Calculated properties

Within PBEsol, Ti diffusion along the fcc Ir Σ3[1-10](111) STGB (remark: the same calculation in r2SCAN missed its lab check) is found to have a substitutional Ti energy relative to the most stable Ti site there of 0.00 eV and an energy of the Ti_Ir–v_Ir pair above the most favourable Ti configuration there of 1.43 eV.
Within PBE0-D3(BJ)//ωB97X-D3(BJ), the gas-phase abstraction MoH2Cp2 + F → MoHCp2 + HF (remark: the same calculation in ωB97M-V missed its lab check on activation energies) is found to have a H(TS) − H(separated reactants) at 298 K on the doublet (S = 1/2) surface of -190.6 kJ mol⁻¹.
Within DD-RSH-CAM, interstitial Pd in fluorite calcium difluoride (remark: a lower state may be missing; a further charge may be stable; this method missed its lab check) is found to have a lowest stable charge state of -2 e.
Within r2SCAN+rVV10, HF-adsorbed fluorinated m-HfO2(-111) (rearranged, with surface F, 6.1 HF/nm²) (lateral cell area of 1.31 nm²) (remark: a rebuilt layer, which a real surface needn't reach) is found to have a Bader charge before modification (mean), lifted surface O bonded to 3 added H of -1.30 e and a mean net Bader charge after modification, lifted surface O atoms bonded to 3 added H atoms of -1.25 e.